First-principles data

Within SevenNet-l3i5 (machine-learned potential), RhCo₂Ni (space group I4/mmm) is found to have an incompressibility of 243 GPa. Within PBEsol, TiWNi₂Si₂ (space group P2₁/m) is found to have an incompressibility of 224 GPa. Within MACE-MPA-0 (machine-learned potential), MgZn₄S₄Se (space group Imm2) is found to have an incompressibility of 64 GPa. Within PET-OMat-S (machine-learned potential), CaIr₄Si₂ (space group P4₂/mnm) is found to have an incompressibility of 194 GPa.